rhombohedral Li$_{4}$OsH$_{6}$ in R$\bar{3}$c, Re$_{Os}$ center, 1 in 4 by AM05 -> net spin magnetisation per cell 1 Bohr magnetons, maximum atom-resolved spin moment 0.614 Bohr magnetons
trigonal CsRbZn$_{2}$P$_{2}$ in P$\bar{3}$m1, Ba$_{Cs}$ center, 1 in 4 by HSE06 hybrid DFT (remark: doubtful) -> net spin magnetisation per cell 0.500 Bohr magnetons, maximum atom-resolved spin moment 0.083 Bohr magnetons
AlB2-type scandium diboride, Mn$_{Sc}$ center, 1 in 8 by r2SCAN+SOC (remark: doubtful) -> net spin magnetisation per cell 2.713 Bohr magnetons
trigonal In$_{7}$GaTe$_{2}$Se$_{6}$ in P3m1, neutral Vac$_{In}$ center (site 6 of 7), 48-atom cell by PBEsol+D3(BJ) (remark: doubtful) -> net spin magnetisation per cell 0.326 Bohr magnetons, maximum atom-resolved spin moment 0.019 Bohr magnetons
orthorhombic GaAl$_{6}$N$_{7}$ in Imm2, C$_{N}$ center (site 1 of 4), 7.14% C by DFT (PBEsol) (remark: doubtful: the moment doesn't fit the electron count, so bands are partly filled on this k-mesh) -> net spin magnetisation per cell 0.872 Bohr magnetons, maximum atom-resolved spin moment 0.248 Bohr magnetons
rhombohedral Al$_{7}$P$_{3}$As$_{4}$ in R3m, neutral Vac$_{P}$ center (site 1 of 3), 56-atom cell by BEEF-vdW (remark: doubtful: the moment doesn't fit the electron count, so bands are partly filled on this k-mesh) -> net spin magnetisation per cell 0.778 Bohr magnetons, maximum atom-resolved spin moment 0.048 Bohr magnetons
cubic Cs$_{2}$TlRhCl$_{6}$ in Fm$\bar{3}$m, Se$_{Cl}$ center, 1 in 24 by HSE06 hybrid DFT -> net spin magnetisation per cell 1 Bohr magnetons, maximum atom-resolved spin moment 0.475 Bohr magnetons
dreyerite (bismuth vanadium tetraoxide), Co$_{V}$ center, 1 in 6 by r2SCAN meta-GGA -> net spin magnetisation per cell 4 Bohr magnetons, maximum atom-resolved spin moment 2.566 Bohr magnetons
tetragonal Sr$_{2}$ScO$_{3}$F in P4/nmm, neutral Vac$_{Sr}$ center (5-fold site), 28-atom cell by DD-RSH-CAM -> net spin magnetisation per cell 2 Bohr magnetons
trigonal Ge$_{2}$As$_{2}$Te$_{5}$ in P$\bar{3}$m1, Mo$_{Ge}$ center, 1 in 8 by r2SCAN meta-GGA (remark: doubtful: the moment doesn't fit the electron count, so bands are partly filled on this k-mesh) -> net spin magnetisation per cell 3.555 Bohr magnetons, maximum atom-resolved spin moment 2.317 Bohr magnetons
rhombohedral Cd$_{3}$InAlO$_{6}$ in R3m, neutral Vac$_{Cd}$ center (site 3 of 3), 33-atom cell by TASK -> net spin magnetisation per cell 2 Bohr magnetons, maximum atom-resolved spin moment 0.415 Bohr magnetons
tetragonal RbNiC$_{2}$N$_{2}$Cl in I4/mmm, neutral Cl$_{N}$ center, 28-atom cell by DFT-LDA (remark: doubtful: the run may have ended in a false, metastable or unconverged electronic or spin state) -> net spin magnetisation per cell 0.000 Bohr magnetons, maximum atom-resolved spin moment 0.000 Bohr magnetons
chalcopyrite copper aluminium ditelluride, Ti$_{Cu}$ center, 1 in 8 by HSE06 hybrid DFT -> net spin magnetisation per cell 3 Bohr magnetons, maximum atom-resolved spin moment 1.709 Bohr magnetons
SO3 in P21/c, Br substituting for O (site 1 of 3), 1 in 24 by r2SCAN meta-GGA -> net spin magnetisation per cell 1 Bohr magnetons, maximum atom-resolved spin moment 0.176 Bohr magnetons
TaIrZn2 in F-43m, Al substituting for Zn (next to 4 Ir and 4 Zn), 1 in 16 by LMBJ (remark: doubtful: the moment doesn't fit the electron count, so bands are partly filled on this k-mesh) -> net spin magnetisation per cell 0.776 Bohr magnetons, maximum atom-resolved spin moment 0.066 Bohr magnetons
tetragonal ordered InAs$_{0.75}$Sb$_{0.25}$ in I$\bar{4}$2m, Sn$_{As}$ center (site 2 of 2), 1 in 12 by r2SCAN meta-GGA (remark: doubtful) -> net spin magnetisation per cell 0.288 Bohr magnetons, maximum atom-resolved spin moment 0.060 Bohr magnetons
orthorhombic V$_{2}$NbMoS$_{8}$ in Imm2, Hf$_{V}$ center, 1 in 4 by HSEsol -> net spin magnetisation per cell 3.003 Bohr magnetons, maximum atom-resolved spin moment 1.104 Bohr magnetons
orthorhombic Ga$_{2}$Al$_{4}$AsSb$_{5}$ in Pmm2, Ge$_{Ga}$ center, 1 in 8 by rev-vdW-DF2 (remark: doubtful) -> net spin magnetisation per cell 0.251 Bohr magnetons, maximum atom-resolved spin moment 0.028 Bohr magnetons
monoclinic ZnTiNb$_{2}$O$_{8}$ in P2, neutral Ti$_{Nb}$ center (6-fold site), 24-atom cell by AM05 -> net spin magnetisation per cell 1 Bohr magnetons, maximum atom-resolved spin moment 0.358 Bohr magnetons
orthorhombic Sr$_{2}$CaNAs in Imma, C$_{As}$ center, 1 in 6 by HLE16 -> net spin magnetisation per cell 1 Bohr magnetons, maximum atom-resolved spin moment 0.840 Bohr magnetons
CaMgGe in P4/nmm, P substituting for Ge, 1 in 8 by DFT-LDA (remark: doubtful) -> net spin magnetisation per cell 0.294 Bohr magnetons, maximum atom-resolved spin moment 0.007 Bohr magnetons
monoclinic Mo$_{2}$N$_{3}$ in Cm, neutral N$_{i}$ center, 30-atom cell by r2SCAN+D3(BJ)-ATM -> net spin magnetisation per cell 0.960 Bohr magnetons, maximum atom-resolved spin moment 0.354 Bohr magnetons
tetragonal La$_{3}$Cu$_{2}$BiO$_{8}$ in P4mm, Li$_{Cu}$ center (site 1 of 2), 1 in 4 by DFT (PBEsol) -> net spin magnetisation per cell 0.000 Bohr magnetons, maximum atom-resolved spin moment 0.000 Bohr magnetons
tetragonal NaMgSb in P4/nmm, Cd$_{Na}$ center, 6.25% Cd by r2SCAN meta-GGA (remark: doubtful: the moment doesn't fit the electron count, so bands are partly filled on this k-mesh) -> net spin magnetisation per cell 0.750 Bohr magnetons, maximum atom-resolved spin moment 0.196 Bohr magnetons